## Y5Pt2 in C2/c
r2SCAN results
mean Bader atomic volume of yttrium: 21.4 Å³
mean Bader atomic volume of platinum: 42.0 Å³

## Cs8AuBr3 in R-3m
r2SCAN+rVV10 results
mean Bader atomic volume of cesium: 66.9 Å³
mean Bader atomic volume of gold: 57.1 Å³
mean Bader atomic volume of bromine: 51.3 Å³

## FrNa2SbS4 in I-42m
r2SCAN+rVV10 results
mean Bader atomic volume of francium: 41.0 Å³
mean Bader atomic volume of sodium: 11.2 Å³
mean Bader atomic volume of antimony: 18.9 Å³
mean Bader atomic volume of sulfur: 39.2 Å³

## silica (SiO2) in Cmcm
r2SCAN results
mean Bader atomic volume of silicon: 2.7 Å³
mean Bader atomic volume of oxygen: 18.7 Å³